We ran MACE-MPA-0 (machine-learned potential) on the point defect Pt<sub>Ni</sub> in Nb1 Ni2 Zn3 (space group P4/mmm, tetragonal) (1 out of 8) and found that its substitution energy is -0.60 eV. We ran DFT-r2SCAN on the point defect Pd<sub>Ti</sub> in Au4 Ti1 (space group C2/m, monoclinic) (1 out of 6) and found that its substitution energy is 1.17 eV. We ran DFT-HSE06 on S substituting for Te in Ti5Te4 (space group I4/m) (1 in 12) (remark: doubtful: it includes the strain energy of another functional's geometry) and found that its substitution energy is -1.09 eV. We ran PET-OMat-S+D3(BJ) (machine-learned potential) on the point defect Zn<sub>Ga</sub> in Al2 Ga1 In1 O6 (space group R3m, rhombohedral) (1 out of 4) and found that its substitution energy is 2.44 eV. When the point defect Sr<sub>Mg</sub> in CaIrO3-type MgGeO<sub>3</sub> (1 out of 6) is calculated with LAK (remark: doubtful: it includes the strain energy of another functional's geometry), the substitution energy is 0.92 eV. We ran BLYP on the point defect Ga<sub>Zn</sub> (site 2 of 4) in Hg3 Te7 Zn4 (space group P1, triclinic) (1 out of 8) (remark: doubtful: it includes the strain energy of another functional's geometry) and found that its substitution energy is 0.46 eV. We ran DFT (LDA) on the point defect S<sub>Se</sub> in Sb4 Se1 Te5 (space group R3m, rhombohedral) (1 out of 4) and found that its substitution energy is -0.01 eV. We ran DFT-PBEsol on the point defect Co<sub>Ir</sub> in Cu1 Ge2 Ir1 La1 (space group I-4m2, tetragonal) (1 out of 5) and found that its substitution energy is 0.26 eV. We ran r2SCAN+D3(BJ) on the point defect Sn<sub>Ga</sub> (site 2 of 8) in Ga8 S3 Se5 (space group P3m1, trigonal) (1 out of 24) and found that its substitution energy is 1.84 eV. When the point defect Se<sub>P</sub> in P1 Sc1 Zr2 (space group Cmcm, orthorhombic) (1 out of 6) is calculated with DFT-r2SCAN, the substitution energy is 0.33 eV. When N substituting for S (next to 2 S) in KTlS3 (space group Cc) (1 in 18) is calculated with DFT (LDA) (remark: doubtful: it includes the strain energy of another functional's geometry), the substitution energy is 1.88 eV. We ran DFT-PBEsol on the point defect Hf<sub>Zr</sub> in La1 Si1 Zr1 (space group P4/nmm, tetragonal) (1 out of 8) and found that its substitution energy is 0.14 eV. When I substituting for Te in Hg3STe2 (space group C2) (1 in 8) is calculated with r2SCAN+D4, the substitution energy is 0.18 eV. We ran DFT-PBEsol on Zn substituting for Ni (site 2 of 2) in ScSbNi2O6 (space group R3) (1 in 8) and found that its substitution energy is -1.39 eV. We ran DFT-PBEsol on the point defect Ge<sub>Ga</sub> (site 1 of 3) in Ga3 La4 Sn1 (space group Pmm2, orthorhombic) (1 out of 12) and found that its substitution energy is -0.71 eV. We ran SevenNet-l3i5 (machine-learned potential) on the point defect S<sub>Se</sub> (site 1 of 4) in Pt5 Se8 Te2 (space group P-1, triclinic) (1 out of 16) (remark: doubtful: it includes the strain energy of another functional's geometry) and found that its substitution energy is 0.08 eV.